DFT results

Compound, Space group, Theory, Computed least direct gap [eV]
NbP4O12, C2/c, HSE, 2.37